Q: What does optB88-vdW//rev-vdW-DF2 give for AlBr* + H* → Al* + HBr* on Al/Sc-terminated Al3Sc(111) (remark: this method puts whole depositions too far uphill)?
A: The reaction energy for separately adsorbed reactants and products is 1.77 eV.

Task: estimate the B3LYP-D4/C-PCM with no outer waters result for the [VCl2(OH)(H2O)3] species in an aqueous medium (octahedral, S = 1).
Answer: bond distance d(O–H) for the H with the most positive atomic charge 0.972 Å, zero point energy E_ZP 233.0 kJ/mol and co-ordination number of the vanadium centre 6

Task: estimate the r2SCAN on r2SCAN+rVV10 geometries result for an unsupported (011) nanosheet comprising 4 cationic layers of orthorhombic Pca21-HfO2 (uncapped clean surfaces, c-axis polar) (remark: not checked against measurements; includes the effect of the field from its faces' net charge; it may have no barrier to the lower form; only metastable).
Answer: surface excess energy per unit area relative to the parent crystal, averaged over both sides 1.870 J m-2 and E_rel (reference: bulk monoclinic P21/c) 1145.3 meV per cation

Task: estimate the rev-vdW-DF2 result for the reaction Mo(PF3)5* → Mo(PF3)4* + PF3* on Si-terminated hexagonal MoSi2(10-11) (remark: this method missed its lab check).
Answer: activation energy from the adsorbed reactant 0.77 eV

Q: What does scalar-relativistic PBE0 give for a neutral Ga atom interacting with a neutral Sn atom in vacuum (lowest electronic state found, relative to the separated-atom limit) (remark: not checked against measurements)?
A: The interaction energy at a separation of 2.2 Å is -1.134 eV and the interaction energy at a separation of 2.4 Å is -1.916 eV.

Q: What does optB88-vdW//r2SCAN+rVV10 give for the reaction Zr(NMe2)4 → Zr(NMe2)3* + NMe2* (Zr(NMe2)4 = tetrakis(dimethylamido)zirconium) at a full inhibitor layer of acetic acid (bound by AcOH → C2H3O2* + ½ H2; 7.4 per nm²), less one molecule per cell, on clean W(110) (1.48 nm² supercell) (remark: not checked against measurements; a higher saddle may lie on the way; from a constrained structure, not a true saddle; the inhibitors move aside, over an unknown barrier)?
A: The ΔE_TS (vs. separated reactants) is 2.49 eV, the E_a from the adsorbed state is 3.22 eV and the E_TS(inhibited) − E_TS(uninhibited), each at its best site is 5.61 eV.

Task: estimate the LAK + Boltzmann transport with a constant mean free path result for beta-LiAg (space group Pm-3m) (r2SCAN-relaxed structure) (remark: the same calculation in r2SCAN missed its lab check).
Answer: low-field ordinary Hall constant at 295 K (positive if hole-like) -1.20 ×10⁻¹⁰ m³/C

Q: What does transition-state theory on ωB97M-V//r2SCAN+rVV10 give for 1-octanethiol adsorbed on a-Si3N4 with 4.3 NH2/nm² and 4.3 NH/nm² (2.33 nm² supercell) (remark: not checked against measurements; one patch of a glass that a learned potential made; the slab has a lower form)?
A: The Arrhenius E_a for molecular desorption at 250 °C is 0.98 eV, the log10(k_des/s⁻¹) for molecular desorption at 150 °C is 7.6, the log10(k_des/s⁻¹) for molecular desorption at 250 °C is 9.8, the log10(k_des/s⁻¹) for molecular desorption at 350 °C is 11.3 and the log10(k_des/s⁻¹) for molecular desorption at 450 °C is 12.4.

Q: What does RPBE//r2SCAN+rVV10 give for the removal of one surface atom as GeF4(g) on initially bare Si0.5Ge0.5(100), with buckled dimers (p(2×2)), after adsorbing 13.1 F per nm² (1.23 nm² surface cell) (remark: not checked against measurements; a rebuilt layer, which a real surface needn't reach; an upper bound; one random arrangement of the alloy)?
A: The ΔE_rem (minimum over sites found, any ligands supplied by the surface) is 3.75 eV.

Q: What does r2SCAN+rVV10 give for a 2-atom Sn cluster on Ti(0001) (unreacted with the surface) (remark: this method missed its lab check; the slab's magnetism may be an artefact)?
A: The energy of the heaped or upright form less the flat-lying form is 2.54 eV.

Q: What does r²SCAN give for a Zn atom (bonded to 5 O; 3.97 Å from the defect) at an O vacancy (charge 0; the missing O was bonded to 3 In; nearest metals In at 1.6 Å, In at 2.0 Å, In at 2.3 Å, In at 3.6 Å and In at 3.6 Å) in amorphous indium zinc oxide with an atomic In:Zn ratio of 2:1 (remark: not checked against measurements; a learned potential made the glass; it may ionize in a larger cell; with the core hole its sign may differ)?
A: The initial-state chemical shift of the Zn 1s binding energy from its mean in the defect-free film is -0.45 eV and the initial-state Zn 1s core-level binding energy shift relative to the same atom in the defect-free structure is 0.05 eV.

Task: estimate the ωB97M-V//ωB97X-D3(BJ) result for the gas-phase reaction PtI4⁻ → PtI3 + I⁻ (remark: not checked against measurements).
Answer: ΔE of dissociation at 0 K 2.61 eV

Q: What does r²SCAN give for an Y substitutional on C in 3C-carborundum (remark: the spin is unsure)?
A: The Y site-projected magnetic moment inside the PAW augmentation sphere, defect charge 0 is 0.28 μ_B.

Q: What does HSE06 (partly with r2SCAN force constants) + T-matrix and Boltzmann transport give for Au on Zn's site in wurtzite ZnO (space group P63mc) (charge -1, Au relaxed off the site, no free-carrier scattering, 1e20 defects/cm³) (remark: the same calculation in r2SCAN missed its lab check on dopants that give free carriers; the defect's scattering is probably a little low; the longest shear waves are probably too slow)?
A: The mean phonon-defect scattering rate at 0.5 THz (force-constant perturbation only) is 0.042 ns⁻¹ and the mean phonon-defect scattering rate at 1 THz (force-constant perturbation only) is 0.60 ns⁻¹.

Q: What does r2SCAN-D4//ωB97X-D3(BJ) give for the gas-phase ion-pair formation e⁻ + AlMe(OSiMe3) → Al(OSiMe3)⁺ + CH3⁻ + e⁻ (remark: not checked against measurements)?
A: The thermochemical threshold E_th(0 K) is 9.92 eV.

Q: What does r2SCAN-D4//PBE0-D3(BJ) give for the gas-phase reaction HfCp2F2 → HfCp2F + F (remark: not checked against measurements)?
A: The bond strength as the dissociation enthalpy at T = 298 K is 603.7 kJ/mol.

Task: estimate the r2SCAN + a Boltzmann size-effect model result for orthorhombic Mo1 Ni3 (space group Pmmn) ((010)-oriented top face, current lying in the (010) plane and normal to [100], single-crystalline, specularity p = 0, a axis shorter than b) (remark: not checked against measurements; its bulk resistivity comes from a calculation that missed its lab check).
Answer: thin-film resistivity at 295 K and 5 nm thickness 117 uOhm cm, thin-film resistivity at 295 K and 10 nm thickness 85.9 uOhm cm and thin-film resistivity at 295 K and 20 nm thickness 70.5 uOhm cm

Q: What does LAK + Landauer transport give for C at the Σ5 (310)[001] symmetric tilt grain boundary in bcc Mo (interstitial, 6.37 solute atoms per nm²) (remark: the same calculation in r2SCAN missed its lab check on pure metals' clean boundaries; the solute changed the boundary's structure)?
A: The RA_doped − RA_clean is 1.13 fΩ m², the specific resistance is 1.83 fΩ m², the R̄ is 68.5 % and the conductance per area from the Landauer formula is 0.3738 ×10¹⁵ S/m².

Q: What does ωB97X-D3(BJ) give for the reactant complex of the gas-phase reaction C6H5NH2 + cyclo[OSiH2OSiH2OSiH2OSiH2] → C6H5NHSiH2OSiH2OSiH2OSiH2OH (singlet; second reactant: a molecular model of a siloxane ring of four Si; surface modeled: silica)?
A: The r(H–N) of the scissile bond is 1.01 Å, the H-N Mayer bond order (bond broken by the reaction) is 0.96, the r(Si–O) of the scissile bond is 1.63 Å, the Si-O Mayer bond order (bond broken by the reaction) is 1.12, the r_H–O (bond formed during the reaction) is 3.26 Å and the Mayer bond order (MBO) of the H–O bond created during the reaction is 0.00.

Task: estimate the B2GP-PLYP-D3(BJ)//ωB97X-D3(BJ) result for the gas-phase dissociative ionization e⁻ + Si(nPr)F3 → Si(nPr)F2⁺ + F + 2 e⁻ (remark: not checked against measurements).
Answer: thermochemical threshold E_th(0 K) 14.17 eV

Task: estimate the ωB97M-V//ωB97X-D3(BJ) result for the gas-phase dissociative electron attachment e⁻ + SiCl(NHMe) → SiCl + NHMe⁻ (remark: not checked against measurements).
Answer: thermochemical threshold E_th(0 K) 3.95 eV

Q: What does r2SCAN on r2SCAN+rVV10 geometries give for an O atom (in C3H6O; bonded to C, and to Si of the surface) of reacted acetone (inserted into a surface Si-Si bond) on Si(100)-(2×1), with one Cl on each dimer atom (coverage 0.85 per nm²) (remark: other products may be lower)?
A: The ground-state partial charge on O from Bader analysis is -1.39 e, the Bader atomic charge q(O) in the core-hole final state, hole charge counted is -0.83 e and the Bader electrons gained by the adsorbate upon core-hole creation (overestimates the charge transfer) is 0.33.

Q: What does ωB97M-V//ωB97X-D3(BJ) give for the reaction RhH(PF3)4⁺(g) → Rh(PF3)4⁺(g) + H(g) (remark: not checked against measurements)?
A: The ΔE of dissociation at 0 K is 1.78 eV.

Q: What does r2SCAN-D4/SMD//B3LYP-D4 with 12 explicit outer waters give for [Ru(NH3)(H2O)5]2+ = [Ru(NH3)(OH)(H2O)4]+ + H+ (aqueous) (remark: the same calculation in ωB97M-V/SMD missed its lab check; the method's mean absolute error on like measurements is 2.6 log units)?
A: The −log K_a at 25 °C is 6.0.

Task: estimate the r2SCAN with spin–orbit coupling + Boltzmann transport with a constant mean free path result for tetragonal Nb1 Rh1 (space group P4/mmm) (r2SCAN-relaxed structure) (remark: the same calculation in r2SCAN missed its lab check; the lattice has imaginary phonons at 295 K in one or more functionals).
Answer: ordinary low-field Hall coefficient R_H for B ∥ a at 295 K (negative for electrons) 0.846 ×10⁻¹⁰ m³/C, ordinary Hall resistivity per unit field ρ_H/B at 295 K for weak B along c (negative for electron-like conduction) 0.489 ×10⁻¹⁰ m³/C and orientation-averaged normal Hall coefficient at 295 K (low field, negative for n-type conduction) 0.727 ×10⁻¹⁰ m³/C

Task: estimate the HSE06//r2SCAN+rVV10 result for rearranged OH-terminated amorphous InGaZnO4 with 5.2 OH/nm² replaced by F (1.16 nm² surface cell) (remark: one patch of a glass that a learned potential made).
Answer: vacuum level shift relative to the unmodified surface, referenced to the electrostatic potential deep in the slab 1.44 eV

Q: What does PBEsol + Boltzmann transport with a constant relaxation time give for orthorhombic Ge1 Ni1 Sc1 (space group Pnma) (r2SCAN-optimized geometry with lattice parameters b < a < c) (remark: the same calculation in r2SCAN missed its lab check on Hall coefficients for a constant mean free path; so anisotropic that a polycrystal's value can lie far from the mean)?
A: The ordinary low-field Hall coefficient R_H for B ∥ a at 295 K (negative for electrons) is 5.86 ×10⁻¹⁰ m³/C, the ordinary Hall coefficient for B ∥ b and ω_cτ ≪ 1 at 295 K (R_H < 0 for electrons) is 1.24 ×10⁻¹⁰ m³/C, the ordinary Hall resistivity per unit field ρ_H/B at 295 K for weak B along c (negative for electron-like conduction) is 2.17 ×10⁻¹⁰ m³/C and the orientation-averaged normal Hall coefficient at 295 K (low field, negative for n-type conduction) is 3.09 ×10⁻¹⁰ m³/C.

Q: What does r²SCAN give for an O atom (bonded to 1 Ga and 3 Zn; 3.46 Å from the defect) at interstitial H (charge -1; as H on metal; nearest metals Ga at 1.6 Å, Zn at 1.8 Å, Zn at 2.8 Å, Ga at 2.9 Å and Ga at 2.9 Å) in amorphous Ga-Zn oxide (Ga:Zn = 1:2) (remark: such values missed their lab check; a learned potential made the glass; usually not the lowest form at this charge)?
A: The nuclear quadrupole coupling constant C_Q of ¹⁷O is -2.89 MHz and the electric field gradient asymmetry parameter is 0.31.

Task: estimate the r2SCAN+rVV10//rev-vdW-DF2 result for CH3C(CH)CH3(a) → CH3C(C)CH3(a) + H(a) on the Ru(10-15) facet (remark: the same calculation in rev-vdW-DF2 missed its lab check).
Answer: activation energy from the adsorbed reactant 0.30 eV

Task: estimate the r²SCAN result for (Ca, Hf)-codoped w-AlN with Ca on 16.7% and Hf on 16.7% of cation sites ((0001) film, -2% biaxial strain, one Al32Ca8Hf8N48 SQS, single-domain) (remark: the same calculation in r2SCAN+rVV10 missed its lab check).
Answer: d33,eff of a clamped film along the film normal 4.58 pm/V

Q: What does PBE0-D3(BJ)//ωB97X-D3(BJ) give for the gas-phase reaction e + InCl2(NH2) → NH2⁺ + InCl2 + 2e (remark: not checked against measurements)?
A: The thermochemical threshold E_th(0 K) is 13.88 eV.

Q: What does r2SCAN on r2SCAN+rVV10 geometries give for a C atom (bonded to 3 H and Si; one of 6 alike) of intact adsorbed SiMe3(NHSiMe3) on bare RuAl(110) (coverage 1.00 per nm²) (remark: at best metastable, as a reacted form is lower; the hole is probably overscreened in this small cell; a charge-transfer final state, so the main line may lie higher)?
A: The Bader atomic charge q(C) in the core-hole final state, hole charge counted is -1.42 e and the Bader electrons gained by the adsorbate upon core-hole creation (overestimates the charge transfer) is 0.54.